## Ag2 S2 Se1 Si1 in Cmc21
HSE06+D3 results
calculated least direct gap: 2.48 eV
calculated band gap with spin-orbit coupling: 2.26 eV
density: 4.94 g/cm³
energy above competing phases: 47 meV/atom